With r²SCAN+U, we obtain for NiV3(PO4)4 (Pm) a b-axis hole mass mh,b of 3.4 m_0 and an a-axis hole mass mh,a of 4.2 m_0.

Calculations on K₄H₃Br (P3̄m1) with r²SCAN+rVV10 yield a mh* (ab plane) of 6.6 m_0 and a hole effective mass along c of 12 m_0.